Calculated properties

When shortite Na2Ca2(CO3)3 is calculated with DFT-r2SCAN, the rms displacement along one axis at 0 K (Na) is 0.065 Å, the rms displacement along one axis at 0 K (Ca) is 0.048 Å, the rms displacement along one axis at 0 K (C) is 0.053 Å and the rms displacement along one axis at 0 K (O) is 0.064 Å.
We ran DFT-r2SCAN on B2SeS2 in I41md and found that its rms displacement along one axis at 0 K (B) is 0.056 Å, its rms displacement along one axis at 0 K (Se) is 0.042 Å and its rms displacement along one axis at 0 K (S) is 0.044 Å.
When rock-salt lead polonide is calculated with r²SCAN+rVV10, the rms displacement along one axis at 0 K (Pb) is 0.044 Å and the rms displacement along one axis at 0 K (Po) is 0.038 Å.
We ran DFT-r2SCAN on rhombohedral Y3O3S in R-3 and found that its rms displacement along one axis at 0 K (Y) is 0.035 Å, its rms displacement along one axis at 0 K (O) is 0.054 Å and its rms displacement along one axis at 0 K (S) is 0.048 Å.
We ran DFT-r2SCAN on tetragonal potassium manganese hydride K3MnH5 in I4/mcm and found that its rms displacement along one axis at 0 K (K) is 0.069 Å, its rms displacement along one axis at 0 K (Mn) is 0.058 Å and its rms displacement along one axis at 0 K (H) is 0.187 Å.
When orthorhombic Y-Au-Al compound YAuAl in Pnma is calculated with DFT-r2SCAN, the rms displacement along one axis at 0 K (Y) is 0.040 Å, the rms displacement along one axis at 0 K (Au) is 0.033 Å and the rms displacement along one axis at 0 K (Al) is 0.054 Å.
We ran DFT-r2SCAN on tetragonal silver copper oxide AgCu3O4 in P42/m and found that its rms displacement along one axis at 0 K (Ag) is 0.043 Å, its rms displacement along one axis at 0 K (Cu) is 0.041 Å and its rms displacement along one axis at 0 K (O) is 0.058 Å.
When Bi2O2(TeO3) in Aem2 is calculated with r²SCAN+rVV10, the rms displacement along one axis at 0 K (Bi) is 0.033 Å, the rms displacement along one axis at 0 K (Te) is 0.036 Å and the rms displacement along one axis at 0 K (O) is 0.068 Å.
When LaMg2Ni in Cmcm is calculated with DFT-r2SCAN, the rms displacement along one axis at 0 K (La) is 0.041 Å, the rms displacement along one axis at 0 K (Mg) is 0.060 Å and the rms displacement along one axis at 0 K (Ni) is 0.054 Å.
When monoclinic YMnTeO6 in C2/c is calculated with r²SCAN+U, the rms displacement along one axis at 0 K (Y) is 0.037 Å, the rms displacement along one axis at 0 K (Mn) is 0.038 Å, the rms displacement along one axis at 0 K (Te) is 0.028 Å and the rms displacement along one axis at 0 K (O) is 0.055 Å.
When orthorhombic manganese platinum oxide MnPt3O6 in Cmmm is calculated with r²SCAN+U, the rms displacement along one axis at 0 K (Mn) is 0.045 Å, the rms displacement along one axis at 0 K (Pt) is 0.024 Å and the rms displacement along one axis at 0 K (O) is 0.049 Å.
We ran DFT-r2SCAN on rhombohedral indium iridium oxide In6IrO12 in R-3 and found that its rms displacement along one axis at 0 K (In) is 0.034 Å, its rms displacement along one axis at 0 K (Ir) is 0.025 Å and its rms displacement along one axis at 0 K (O) is 0.056 Å.
We ran DFT-r2SCAN on Ca2Pt3O8 in C2/m and found that its rms displacement along one axis at 0 K (Ca) is 0.046 Å, its rms displacement along one axis at 0 K (Pt) is 0.026 Å and its rms displacement along one axis at 0 K (O) is 0.053 Å.
When monoclinic calcium magnesium manganese selenide Ca2MgMnSe4 in P2/m is calculated with DFT-r2SCAN, the rms displacement along one axis at 0 K (Ca) is 0.052 Å, the rms displacement along one axis at 0 K (Mg) is 0.064 Å, the rms displacement along one axis at 0 K (Mn) is 0.054 Å and the rms displacement along one axis at 0 K (Se) is 0.043 Å.
When Cu3Nb2O8 in P-1 is calculated with DFT-r2SCAN, the rms displacement along one axis at 0 K (Cu) is 0.042 Å, the rms displacement along one axis at 0 K (Nb) is 0.033 Å and the rms displacement along one axis at 0 K (O) is 0.056 Å.
We ran DFT-r2SCAN on D022 VPt3 and found that its rms displacement along one axis at 0 K (V) is 0.042 Å and its rms displacement along one axis at 0 K (Pt) is 0.028 Å.
When rhombohedral barium titanium oxide is calculated with DFT-r2SCAN, the rms displacement along one axis at 0 K (Ba) is 0.034 Å, the rms displacement along one axis at 0 K (Ti) is 0.038 Å and the rms displacement along one axis at 0 K (O) is 0.057 Å.
We ran DFT-r2SCAN on cubic boron monoarsenide and found that its rms displacement along one axis at 0 K (B) is 0.053 Å and its rms displacement along one axis at 0 K (As) is 0.033 Å.
When rhombohedral magnesium aluminum selenide MgAl2Se4 in R-3m is calculated with r²SCAN+rVV10, the rms displacement along one axis at 0 K (Mg) is 0.061 Å, the rms displacement along one axis at 0 K (Al) is 0.053 Å and the rms displacement along one axis at 0 K (Se) is 0.044 Å.
We ran DFT-r2SCAN on tetragonal silver cadmium oxide Ag2CdO4 in I41/amd and found that its rms displacement along one axis at 0 K (Ag) is 0.037 Å, its rms displacement along one axis at 0 K (Cd) is 0.043 Å and its rms displacement along one axis at 0 K (O) is 0.059 Å.
We ran DFT-r2SCAN on hexagonal calcia in P63/mmc and found that its rms displacement along one axis at 0 K (Ca) is 0.044 Å and its rms displacement along one axis at 0 K (O) is 0.057 Å.
We ran r²SCAN+rVV10 on CsCl-type caesium iodide in Pm-3m and found that its rms displacement along one axis at 0 K (Cs) is 0.052 Å and its rms displacement along one axis at 0 K (I) is 0.051 Å.
When tetragonal copper manganese gallium telluride Cu2MnGaTe4 in I-42m is calculated with r²SCAN+rVV10, the rms displacement along one axis at 0 K (Cu) is 0.052 Å, the rms displacement along one axis at 0 K (Mn) is 0.051 Å, the rms displacement along one axis at 0 K (Ga) is 0.047 Å and the rms displacement along one axis at 0 K (Te) is 0.041 Å.
When orthorhombic aluminum orthovanadate in Cmcm is calculated with DFT-r2SCAN, the rms displacement along one axis at 0 K (Al) is 0.044 Å, the rms displacement along one axis at 0 K (V) is 0.035 Å and the rms displacement along one axis at 0 K (O) is 0.054 Å.
We ran r²SCAN+rVV10 on rhombohedral Sc2GeBr2 in R-3m and found that its rms displacement along one axis at 0 K (Sc) is 0.047 Å, its rms displacement along one axis at 0 K (Ge) is 0.040 Å and its rms displacement along one axis at 0 K (Br) is 0.046 Å.
We ran r²SCAN+rVV10 on orthorhombic barium strontium sulfide Ba4SrS5 in Immm and found that its rms displacement along one axis at 0 K (Ba) is 0.039 Å, its rms displacement along one axis at 0 K (Sr) is 0.045 Å and its rms displacement along one axis at 0 K (S) is 0.056 Å.
When orthorhombic Sr2Si2O5(OH)2·H2O in Fdd2 is calculated with DFT-r2SCAN, the rms displacement along one axis at 0 K (Sr) is 0.041 Å, the rms displacement along one axis at 0 K (H) is 0.125 Å, the rms displacement along one axis at 0 K (Si) is 0.043 Å and the rms displacement along one axis at 0 K (O) is 0.062 Å.
We ran DFT-r2SCAN on suolunite (Ca2Si2O5(OH)2·H2O) and found that its rms displacement along one axis at 0 K (Ca) is 0.048 Å, its rms displacement along one axis at 0 K (H) is 0.126 Å, its rms displacement along one axis at 0 K (Si) is 0.043 Å and its rms displacement along one axis at 0 K (O) is 0.062 Å.
When monoclinic calcium yttrium oxoborate in Cm is calculated with DFT-r2SCAN, the rms displacement along one axis at 0 K (Ca) is 0.049 Å, the rms displacement along one axis at 0 K (Y) is 0.037 Å, the rms displacement along one axis at 0 K (B) is 0.053 Å and the rms displacement along one axis at 0 K (O) is 0.061 Å.
When cubic In4Sb3As in P-43m is calculated with r²SCAN+rVV10, the rms displacement along one axis at 0 K (In) is 0.043 Å, the rms displacement along one axis at 0 K (Sb) is 0.041 Å and the rms displacement along one axis at 0 K (As) is 0.044 Å.
When CuAu-I ordered InGaAs2 in P-4m2 is calculated with r²SCAN+rVV10, the rms displacement along one axis at 0 K (In) is 0.041 Å, the rms displacement along one axis at 0 K (Ga) is 0.044 Å and the rms displacement along one axis at 0 K (As) is 0.041 Å.
We ran r²SCAN+U+rVV10 on triclinic KFeH4P4O14 in P-1 and found that its rms displacement along one axis at 0 K (K) is 0.064 Å, its rms displacement along one axis at 0 K (Fe) is 0.041 Å, its rms displacement along one axis at 0 K (H) is 0.126 Å, its rms displacement along one axis at 0 K (P) is 0.043 Å and its rms displacement along one axis at 0 K (O) is 0.062 Å.